| Formula | Case | Functional | Result |
|---|---|---|---|
| rutile germanium oxide | F-vacancy pair (FO–VO), charge 0, spin 1/2, about C2v symmetry, nucleus: O with 3 Ge at 1.84 to 1.99 Å, 1.99 Å from the atom with the most spin, mean of 4 alike | DD-PBE0 on HSE06 geometries | ¹⁷O Fermi contact term -70.2 MHz; A_dip(¹⁷O) (A∥ = A_iso + 2A_dip) -7.43 MHz; ¹⁷O nuclear quadrupole coupling e²Qq/h 7.49 MHz; Voronoi spin population of the atom 0.048 electrons |
| complex between the products Hf(CH₃O)₃(PH₂) and CH₃OH of the gas-phase Hf(CH₃O)₄ + PH₃ protolysis | singlet | ωB97X-D3(BJ) | entropy with respect to the infinitely separated reactants (298 K, 1 bar) -135.1 J/(mol K); net Hirshfeld charge on the first reactant moiety 0.07 e |